compound	space group	system	theory	remark	result
silver gallium telluride (AgGaTe2)	R-3m	-	DFT (PBEsol)	-	DOS within ~0.2 eV of EF 0.516 states/eV per atom; mean Fermi speed 7.270 10⁵ m/s; polarization-averaged intraband plasma energy 5.928 eV; ωp (basal plane) 6.052 eV; free-carrier plasma energy in the c direction 5.673 eV; ρ0λ averaged over transport directions 11.21 10⁻¹⁶ Ω m²
HfZr3N4	Cmmm	-	DFT (PBE)	-	DOS within ~0.2 eV of EF 0.334 states/eV per atom
AuGaAl	F-43m	-	WC	-	DOS within ~0.2 eV of EF 0.292 states/eV per atom; mean Fermi speed 11.50 10⁵ m/s
PtRu3	R-3m	-4.5% uniaxial deformation along [1-100], cell otherwise fixed	DFT (PBE)	-	DOS within ~0.2 eV of EF 0.964 states/eV per atom; mean Fermi speed 5.346 10⁵ m/s; E_strain 58.21 meV atom⁻¹; uniaxial stress (tension positive) -31.10 GPa
Na3MoI6	Fm-3m	under 15 GPa	DFT (PBEsol)	-	DOS within ~0.2 eV of EF 0.600 states/eV per atom
GeZrN2	P-6m2	-	r2SCAN+SOC	doubtful	DOS within ~0.2 eV of EF 0.192 states/eV per atom; mean Fermi speed 2.694 10⁵ m/s
cubic CaNbO3	-	-	WC	-	DOS within ~0.2 eV of EF 0.233 states/eV per atom
GaAl2As2Bi	P3m1	same cell size and shape as GaAl2As2Sb	r2SCAN+D4	-	DOS within ~0.2 eV of EF 0.028 states/eV per atom
TiTa	Cmmm	ε_[100] = +1.2%, uniaxial	DFT (PBE)	-	DOS within ~0.2 eV of EF 1.841 states/eV per atom; mean Fermi speed 3.439 10⁵ m/s; E_strain 0.699 meV atom⁻¹; uniaxial stress (tension positive) 0.818 GPa
rocksalt aluminum arsenide	Fm-3m	-	DFT (PBEsol)	-	DOS within ~0.2 eV of EF 0.398 states/eV per atom; mean Fermi speed 7.594 10⁵ m/s; energy difference ΔE with respect to the wurtzite phase 196.5 meV atom⁻¹
NiHg	Pm-3m	-	LAK	-	DOS within ~0.2 eV of EF 0.653 states/eV per atom; mean Fermi speed 5.207 10⁵ m/s
Zn4SnSe5	I4/mmm	-	WC	-	DOS within ~0.2 eV of EF 0.183 states/eV per atom